Calculated properties

| Formula | Symmetry | Theory | Mean bond length between the Sr site and its 3 nearest neighbours [Å] |
|---|---|---|---|
| monoclinic intermetallic Sr4PtPd | C2/m | GGA-PBEsol | 2.975 |
| SrPbCdO2ICl | Cm | r²SCAN | 2.434 |
| SrPbCdO2Br2 | Cm | HSE | 2.443 |